First-principles data

Bi8Ge6O23 (P1) / r2SCAN+rVV10 / bulk modulus: 63 GPa
NaTlF4 (P63mc), (10-10) surface / HSE06, as a correction to r2SCAN+rVV10 / ionisation energy by HSE06: 10.42 eV / electron affinity by HSE06: 5.98 eV
trigonal B1 Ga1 Mg2 (P-3m1, No. 164), (0001) surface plane / DFT-r2SCAN / surface energy: 0.7 J/m²
hexagonal Hf7 N10 Nb2 Rb1 (P-6m2, No. 187) / DFT-r2SCAN / density: 11.38 g/cm³ / energy above competing phases: 77 meV/atom / cohesive energy: 6.92 eV/atom / states at Fermi level: 0.10 per eV per atom